Simulation summary

Task: estimate the r2SCAN result for Ge1 Ni2 P1 Y1 [#107].
Answer: real part of the dielectric function at 633 nm 2.3 and imaginary part of the relative permittivity at 633 nm 14

Q: What does r2SCAN give for kappa-phase Zr9Re4B?
A: The real part of the dielectric function at 633 nm is 7.8 and the imaginary part of the relative permittivity at 633 nm is 27.

Q: What does r2SCAN give for Ag2 Al4 Y3 [#12]?
A: The real part of the dielectric function at 633 nm is -3.6 and the imaginary part of the relative permittivity at 633 nm is 14.

Task: estimate the r2SCAN result for Al5 Mn1 Y1 [#123].
Answer: real part of the dielectric function at 633 nm -1.9 and imaginary part of the relative permittivity at 633 nm 22